Simulation summary

BCdGaO4 (I-4); r2SCAN; average volume per atom 11 Å3/atom
Ba2F2Se2Zn (P-4m2); r²SCANh; average volume per atom 23 Å3/atom
LaPdSb (F-43m); r²SCAN+rVV10; average volume per atom 26 Å3/atom
LaMgSb (I4/mmm); PBE; average volume per atom 28 Å3/atom